{"compound": "ordered PbS0.5Se0.5", "space_group": "P4/nmm, No. 129", "system": "-0.75% isotropic strain within the (001) plane", "method": "WC", "remark": "doubtful: the gap is so narrow that the bands may be inverted", "orientationally averaged effective hole mass (harmonic average) [m₀]": 0.106}
{"compound": "ordered Hf0.5Ti0.5SnO4", "space_group": "P3m1, No. 156", "method": "PBEsol", "remark": "doubtful", "orientationally averaged effective hole mass (harmonic average) [m₀]": 3.034}
{"compound": "GeBi3SbTe7", "space_group": "P3m1, No. 156", "method": "r²SCAN+rVV10", "orientationally averaged effective hole mass (harmonic average) [m₀]": 0.154}
{"compound": "ZnSnO2", "space_group": "P4mm", "system": "at 2 GPa", "method": "PBE+D3(BJ)", "remark": "doubtful", "orientationally averaged effective hole mass (harmonic average) [m₀]": 0.600}